formula, symmetry, theory, result
IrPdSi, Pnma, r²SCAN, bulk modulus 217 GPa
BiF8K2, C2/m, HSE, maximum absolute local magnetic moment on F (atomic-sphere integration) 0.48 Bohr magnetons
Br8Ca2NaSc, P2/m, r²SCAN+rVV10, V_zz at the Na nucleus -0.52 ×10²¹ V/m²; η_Q(Na) 0.78; unsigned quadrupole coupling constant (QCC) of Na 1.30 MHz; highest zero-field quadrupole resonance frequency of the Na nuclei 0.715 MHz; V_zz at the Ca nucleus 0.81 ×10²¹ V/m²; η_Q(Ca) 0.54
NaLiHg2Cl6, R-3, r²SCAN+rVV10, CBM effective mass 0.58 m_e
In4Pd2Y5, Pbam, r²SCAN, plasma frequency 2.81 eV; root-mean-square Fermi velocity 3.50 ×10⁵ m/s; bulk resistivity × electron mean free path 24.2 ×10⁻¹⁶ Ω m²; min. plasma freq. 1.75 eV; largest intraband plasma frequency 3.91 eV; product of resistivity and electron mean free path along the most favourable axis 14.8 ×10⁻¹⁶ Ω m²
cervantite (antimony tetroxide), -, r²SCAN, VB1–VB2 splitting 0.00 eV
CsNaFeO3, Cmcm, r²SCAN+U, unsigned quadrupole coupling constant (QCC) of Na 1.78 MHz; highest zero-field quadrupole resonance frequency of the Na nuclei 0.987 MHz; V_zz at the Fe nucleus -10.9 ×10²¹ V/m²; η_Q(Fe) 0.34
ScMgGa4, Immm, r²SCAN, DOS at the Fermi level 0.35 per eV per atom
In4Pt4Y3, Immm, r²SCAN, 450 nm reflectance 51 %; 550 nm reflectance 49 %; 633 nm reflectance 54 %; 650 nm reflectance 56 %
EuInNa2Sb2, Pmc21, r²SCAN+rVV10, magnetic moment per atom 0.00 μB per atom
AgHfO7Si2, C2, r²SCAN, abs(m_spin) on Ag (SOC) 0.47 Bohr magnetons
Ba3IrNaO6, R-3c, r²SCAN, abs(m_spin) on Ir (SOC) 0.73 Bohr magnetons
CeNiSn2, Cmcm, r²SCAN, nearest-neighbour bond length d(Ni–Sn) 2.46 angstrom; nearest-neighbour bond length d(Ce–Sn) 3.37 angstrom
AgBrCl2, R-3m, r²SCAN+rVV10, electron effective mass for density of states calculations 0.58 m_e; N_c at room temperature 1.1e+19 cm⁻³; E_CB2 − E_CB1 3.66 eV; hole effective mass m_p* 1.3 m_e; hole density-of-states effective mass 2.6 m_e; effective density of states in the valence band at room temperature 1.1e+20 cm⁻³
ordered La2ZnIn0.5Al0.5, R-3m, r²SCAN, elastic modulus c11 87.5 GPa; elastic modulus c12 32.5 GPa; elastic modulus c13 25.7 GPa; elastic modulus c33 93.6 GPa; elastic modulus c44 20.9 GPa; elastic modulus c14 -9.4 GPa
Rh2SbSr5, I4/mcm, r²SCAN, NN Rh–Rh separation 2.66 angstrom; nearest-neighbour bond length d(Sr–Rh) 3.13 angstrom; nearest-neighbour bond length d(Sr–Sb) 3.51 angstrom